Within PBE0-D3(BJ), the gas-phase reaction IrF5 → IrF4 + F is found to have a Ir-F distance to the leaving ligand in the reactant of 1.877 Å, a total Wiberg-Mayer bond order to the leaving ligand of 0.61, a relaxed force constant of the bond that breaks of 464 N/m, a Bader charge on the leaving ligand in the reactant of -0.55 e and an electronic dissociation energy to unrelaxed fragments of 383 kJ/mol.